r2SCAN meta-GGA gives Cd5SSe4 (space group #160) a lowest optical phonon frequency at Γ (imaginary shown as negative) of 24.46 1/cm.